- Au<sub>4</sub>In (#12), neutral vacant indium site (Va<sub>In</sub>), calculated in a cell of 30 atoms: r2SCAN meta-GGA density of states within about 0.4 eV of the Fermi level 0.308 states/eV per atom
- Pt<sub>2</sub>Ni<sub>5</sub>Al<sub>7</sub> (#10): HSE12 density of states within about 0.4 eV of the Fermi level 0.254 states/eV per atom